Within DFT (PBE), HfTiTaNbN4 (P2/m) is found to have an average volume per atom of 10.8 Å³ per atom.
Within DFT (PBE), NiAs-type chromium monotelluride (+2% biaxial strain in the (0001) plane, other dimensions held) (remark: not the ground state) is found to have a magnetization M of 0.00 μB/atom. In experiments on unstrained CrTe (P63/mmc), the saturation moment per atom is 1.25 μB (0 K).
AlB3Sb4 (C2/m) was studied in PBE+D3(BJ), where its ΔEf equals 0.42 eV/atom.
ScYGa2N4 (R3m) was studied in MACE-MPA-0 (machine-learned potential), where its ΔEf equals -0.84 eV/atom.